* YZn2Ga2 (I4/mmm), (100) surface, 10.1 Å film: HSE06 (remark: doubtful: it includes the strain energy of another functional's geometry) E_surf 1.10 J/m²
* Y2TeSe2 (C2/m): PBEsol0 calculated energy gap 1.94 eV
* Cu4MnTe3Se (Cm): PET-OMat-S (machine-learned potential) K0 53 GPa
* Fr5Br2I3 (C2/m), (110) surface, 10.1 Å film: r2SCAN electron affinity χ 1.41 eV